Calculated properties

DD-PBE0 on HSE06 geometries predicts that the sulfur–tantalum complex (S_O–Ta_Hf) in monoclinic HfO2 in P2_1/c (charge -1, spin 1, on the O site with 3 Hf at a mean 2.08 Å, about C1 symmetry, nucleus: Ta with 6 O at 2.14 to 2.24 Å and 1 S at 2.33 Å, part of the defect and with the most spin) has a N↑ − N↓ in the atom's Voronoi cell of 1.231 electrons.